Calculated properties

We ran GW (G0W0@r2SCAN) on Cs2HgTe2 in Ibam and found that its calculated electronic band gap is 2.70 eV.
We ran PBEsol on Pb8S5SeTe2 in Fmm2 (remark: doubtful: the cell's symmetry or starting geometry may have kept it from a lower structure) and found that its calculated electronic band gap is 0.00 eV.
We ran LDA on the (001) surface of NbTi2 in I4/mmm (13.1 Å slab) and found that its calculated electronic band gap is 0.00 eV. As measured, bulk NbTi2 (phase not stated) has a band gap of 0 eV (a metal, no gap).
We ran HSE06 on the (10-10) surface of GaInNi4Zr2 in P-3m1 (3.6 Å slab) and found that its calculated electronic band gap is 0.00 eV.